Computed values

When Sr₂ZrTiO₆ (space group P4/mcc) (biaxial ε∥ = +1%, (001) plane) is calculated with optB88-vdW, the calculated VBM–CBM gap is 2.48 eV.